Calculated properties

Calculations on an ordered alloy with Sn substituting for 1 of 8 Si atoms in elemental silicon (space group Fd$\bar{3}$m, cubic) (cell formula Si$_{7}$Sn, SG P$\bar{4}$3m, charge 0, shear plane (111), shear direction [11$\bar{2}$], other σ$_{ij}$ = 0) with DFT-r2SCAN yield a length of the most stretched Si–Sn bond at 17.5% shear strain of 2.556 Å, a length of the most stretched Si–Sn bond at 21% shear strain of 2.568 Å, a length of the most stretched Si–Sn bond at 24.5% shear strain of 2.580 Å, a length of the most stretched Si–Sn bond at 28% shear strain of 2.593 Å, a length of the most stretched Si–Sn bond at 31.5% shear strain of 2.606 Å and a length of the most stretched Si–Sn bond at 35% shear strain of 2.621 Å.